First-principles data

Fe2Pt5Pd5 (#12) by SOGGA11 → electronic density of states near the Fermi level (within about 0.4 eV) 1.019 states/eV per atom, DOS spin polarization near EF -12.32 %, largest local magnetic moment (spin contribution) 3.170 μB
Ca4MgAu (#216), Mg-site Al (AlMg), 1 in 4 by r2SCAN → electronic density of states near the Fermi level (within about 0.4 eV) 0.823 states/eV per atom
HfWTi3C5 (#160), neutral antisite Ti on the Hf sublattice (TiHf), 40-atom cell by r2SCAN → electronic density of states near the Fermi level (within about 0.4 eV) 0.233 states/eV per atom
Mn2FeB2 (#127), B-site S (SB), 25% S by r2SCAN → electronic density of states near the Fermi level (within about 0.4 eV) 0.413 states/eV per atom, DOS spin polarization near EF 8.72 %, cell spin magnetic moment 15.63 μB, largest local magnetic moment (spin contribution) 3.055 μB
Nb3GaC2 (P63/mmc) by PBEsol → electronic density of states near the Fermi level (within about 0.4 eV) 0.305 states/eV per atom
Pd3Ag5 (#65) by WC → electronic density of states near the Fermi level (within about 0.4 eV) 0.445 states/eV per atom
CaY8 (I4/mmm), neutral N interstitial, 27-atom cell by r2SCAN+D3(BJ) → electronic density of states near the Fermi level (within about 0.4 eV) 1.502 states/eV per atom
Zr4CuGa (I422), neutral Cu-on-Zr antisite, 24-atom cell by PBEsol → electronic density of states near the Fermi level (within about 0.4 eV) 0.977 states/eV per atom
ScRh2Ni (#123) by HSE06 → electronic density of states near the Fermi level (within about 0.4 eV) 0.712 states/eV per atom
Ca3LaTi4O12 (Pm) by HISS → electronic density of states near the Fermi level (within about 0.4 eV) 0.169 states/eV per atom
Sr8RhAu2 (#12) by OFR2 → electronic density of states near the Fermi level (within about 0.4 eV) 0.712 states/eV per atom
Ti6AuGa5 (Immm) by HSE06 → electronic density of states near the Fermi level (within about 0.4 eV) 0.586 states/eV per atom
CaZnSn (#186), Sn-site Sb (SbSn), 1 in 8 by MS1 → electronic density of states near the Fermi level (within about 0.4 eV) 0.243 states/eV per atom
A15 Cr3Rh, Rh-site Au (AuRh), 1 in 8 by AM05 → electronic density of states near the Fermi level (within about 0.4 eV) 1.402 states/eV per atom
Ti5Si3N (#193), neutral Ti vacancy defect (VTi) (17-fold site), 36-atom cell by PBEsol → electronic density of states near the Fermi level (within about 0.4 eV) 0.579 states/eV per atom
La2RuIrP2O2 (#115), neutral antisite P on the Ir sublattice (PIr), 32-atom cell by PBEsol → electronic density of states near the Fermi level (within about 0.4 eV) 0.206 states/eV per atom
SrCa2ZnN (#47), N-site C (CN), 1 in 6 by HSEsol → electronic density of states near the Fermi level (within about 0.4 eV) 0.555 states/eV per atom
Hf2TaNbO8 (#35) by HSE12s → electronic density of states near the Fermi level (within about 0.4 eV) 0.374 states/eV per atom
Sr2Cu2Zn (#12) by HSE06 → electronic density of states near the Fermi level (within about 0.4 eV) 0.432 states/eV per atom, polycrystalline shear modulus in the Voigt-Reuss-Hill approximation 15.84 GPa, Young's modulus (Voigt–Reuss–Hill average) 40.31 GPa, Poisson's ratio (Voigt–Reuss–Hill average) 0.272, aggregate compressional wave velocity VP 3.272 km/s, transverse sound velocity vt of the polycrystalline aggregate 1.830 km/s
Ta2WGe3Si3 (C2) by r2SCAN+rVV10 → electronic density of states near the Fermi level (within about 0.4 eV) 0.273 states/eV per atom
HfTaSnS6 (#156), S-site F (FS) (site 3 of 6), 1 in 24 by HISS → electronic density of states near the Fermi level (within about 0.4 eV) 0.257 states/eV per atom
Nb7Au (P4/mmm), neutral B interstitial, 32-atom cell by r2SCAN+rVV10 → electronic density of states near the Fermi level (within about 0.4 eV) 0.812 states/eV per atom
TaAu5 (P4/mmm), neutral Au vacancy (site 3 of 3), 24-atom cell by PBEsol → electronic density of states near the Fermi level (within about 0.4 eV) 0.485 states/eV per atom
Ba2ScPbO6 (Fm-3m), neutral Sc vacancy, 40-atom cell by r2SCAN+SOC (remark: doubtful: the average over energy may be far from the value at the Fermi level itself, and can even change the other way) → electronic density of states near the Fermi level (within about 0.4 eV) 0.848 states/eV per atom